Calculated properties

compound, system, method, solute-to-nearest-Mo distance for the Ti solute [angstrom], Bader charge of solute Ti [e], Voronoi volume of the Ti solute [Å3]
bcc Mo Σ19 (116)[1-10] symmetric tilt grain boundary containing Ti, "most stable site, one solute atom per 0.61 nm²", r2SCAN meta-GGA, 2.61, 1.26, 20.2